MnCaO$_{3}$ in Imma, #74 was studied in r²SCAN+U, where its EFG V$_{zz}$ (Ca) equals -2.17 ×10²¹ V/m², its η$_{Q}$(Ca) equals 0.43, its unsigned quadrupole coupling constant (QCC) of Ca equals 2.14 MHz, its highest NQR transition frequency for Ca equals 0.449 MHz, its EFG V$_{zz}$ (Mn) equals -0.32 ×10²¹ V/m² and its η$_{Q}$(Mn) equals 0.57.
C$_{8}$H$_{12}$O$_{8}$Si in P$\bar{4}$2$_{1}$c, #114 was studied in r²SCAN+rVV10, where its EFG V$_{zz}$ (Si) equals 0.78 ×10²¹ V/m² and its η$_{Q}$(Si) equals 0.00.
Al$_{8}$IrSc$_{2}$ in P4/mmm, #123 was studied in r²SCAN, where its EFG V$_{zz}$ (Sc) equals -0.15 ×10²¹ V/m², its η$_{Q}$(Sc) equals 0.00, its unsigned quadrupole coupling constant (QCC) of Sc equals 0.812 MHz and its highest NQR transition frequency for Sc equals 0.174 MHz.
Tl$_{3}$AtF$_{2}$ in P2$_{1}$/m, #11 was studied in r²SCAN+rVV10, where its EFG V$_{zz}$ (At) equals 8.89 ×10²¹ V/m², its η$_{Q}$(At) equals 0.96, its EFG V$_{zz}$ (F) equals 1.87 ×10²¹ V/m² and its η$_{Q}$(F) equals 0.32.